Computed values

## Ti$_4$C$_3$N [R$\bar{3}$m, No. 166], point defect P$_\text{N}$, substituted fraction x = 1/4
r²SCAN results
N(E) within ~0.4 eV of E$_F$: 0.194 states/eV per atom

## Hf2Mo2Se5Te3 [P3m1]
vdW-DF-C09 results
N(E) within ~0.4 eV of E$_F$: 0.397 states/eV per atom

## HfZr$_2$CN$_2$ [P3m1, No. 156], point defect S$_\text{N}$ (next to 3 Hf and 3 Zr), doped with 25% sulfur
WC results
N(E) within ~0.4 eV of E$_F$: 0.349 states/eV per atom

## Hf$_3$ZrC$_4$ [Pmmm, No. 47], substitutional vanadium on the zirconium site, substituted fraction x = 1/4
GGA-PBE results
N(E) within ~0.4 eV of E$_F$: 0.193 states/eV per atom

## YPtSn [F$\bar{4}$3m, No. 216]
r²SCAN results
N(E) within ~0.4 eV of E$_F$: 0.861 states/eV per atom

## CuBr2, sheet
GGA-PBE results
N(E) within ~0.4 eV of E$_F$: 0.554 states/eV per atom
near-E$_F$ spin polarization: -7.86 %
maximum site-projected spin moment: 0.314 μB

## BaCd$_{11}$ [I4$_1$/amd, No. 141], point defect In$_\text{Cd}$ (site 2 of 3), substituted fraction x = 1/22
r²SCAN results
N(E) within ~0.4 eV of E$_F$: 0.309 states/eV per atom

## HfTa2NbC4 [C2/m], neutral Hf-on-Ta antisite, 32-atom cell
r²SCAN results
N(E) within ~0.4 eV of E$_F$: 0.281 states/eV per atom

## Mg$_2$CuZnO$_4$ [Pmmm, No. 47]
DFT-LDA results
N(E) within ~0.4 eV of E$_F$: 0.301 states/eV per atom

## ZrW$_2$TiSi$_4$ [Pmm2, No. 25], point defect Sb$_\text{Si}$ (next to 6 Si, 1 Ti, 3 W and 2 Zr), substituted fraction x = 1/16
DFT-LDA results
N(E) within ~0.4 eV of E$_F$: 0.560 states/eV per atom

## rutile-type RuO$_2$
GGA-PBE results
N(E) within ~0.4 eV of E$_F$: 0.629 states/eV per atom

## Ta$_3$NbC$_4$ [Pmmm, No. 47]
optB88-vdW results
N(E) within ~0.4 eV of E$_F$: 0.320 states/eV per atom

## SnGe2 [P3m1], B substituting for Ge (next to 4 Ge), 1 in 16
GGA-PBEsol results
N(E) within ~0.4 eV of E$_F$: 0.132 states/eV per atom

## HfZr [R$\bar{3}$m, No. 166], point defect Va$_\text{Hf}^{0}$, 32 atoms per supercell
GGA-PBEsol results
N(E) within ~0.4 eV of E$_F$: 1.399 states/eV per atom

## AlGa$_3$ [Pm$\bar{3}$m, No. 221]
GGA-PBE results
N(E) within ~0.4 eV of E$_F$: 0.409 states/eV per atom

## tetragonal Pt$_2$Si, point defect Ge$_\text{Si}$, substituted fraction x = 1/8
GGA-PBEsol results
N(E) within ~0.4 eV of E$_F$: 0.267 states/eV per atom

## Sn$_3$N$_2$P$_2$ [P2$_1$/m, No. 11]
r²SCAN results
N(E) within ~0.4 eV of E$_F$: 0.047 states/eV per atom

## TaNbVN$_3$ [R3, No. 146], point defect Hf$_\text{Ta}$, substituted fraction x = 1/4
GGA-PBE results
remark: doubtful
N(E) within ~0.4 eV of E$_F$: 0.235 states/eV per atom

## ScS [Immm]
r²SCAN results
N(E) within ~0.4 eV of E$_F$: 0.492 states/eV per atom

## TaNb$_2$N$_3$ [P$\bar{6}$m2, No. 187]
GGA-PBE results
N(E) within ~0.4 eV of E$_F$: 0.106 states/eV per atom

## HfTi$_2$TaSi$_8$ [Pm, No. 6], point defect Va$_\text{Si}^{0}$ (site 2 of 8), 24 atoms per supercell
r²SCAN results
N(E) within ~0.4 eV of E$_F$: 0.272 states/eV per atom

## NbRu$_2$Al [P4/mmm, No. 123]
DFT-LDA results
N(E) within ~0.4 eV of E$_F$: 0.321 states/eV per atom

## LiCu$_2$P$_2$ [I4/mmm, No. 139], point defect S$_\text{P}$, doped with 10% sulfur
GGA-PBEsol results
N(E) within ~0.4 eV of E$_F$: 0.200 states/eV per atom

## GeSiCSn [P3m1, No. 156], point defect Va$_\text{Sn}^{0}$ (site 1 of 3), 36 atoms per supercell
GGA-PBEsol results
N(E) within ~0.4 eV of E$_F$: 0.247 states/eV per atom